Task: estimate the r²SCAN ΔSCF on r²SCAN+rVV10 geometries result for a surface O atom (bonded to H and Si, and to Ru of the adsorbate; level with the adsorbate-free surface's top heavy atom) beside the adsorbed product of the step O-Ru(C5H5)(CO)2* + H2O → O-Ru(OH)(CO)2* + CpH (earlier: RuCpEt(CO)2 binds at O-H and loses Et as C2H6) on (101) face of alpha-cristobalite SiO2 carrying 4.9 hydroxyls per square nanometre as single silanols (coverage 0.61 per nm²) (remark: its lab check passed, but had no case like this; the product may have lower forms).
Answer: O 1s binding energy (referenced to the vacuum level of the adsorbate-free surface, calibrated to one measured line) 539.55 eV, O 1s chemical shift referenced to the substrate's own O 1s line 1.57 eV, O 1s CLS in the initial-state approximation, relative to the substrate peak 1.50 eV and final-state contribution to the O 1s core-level shift relative to the substrate peak 0.07 eV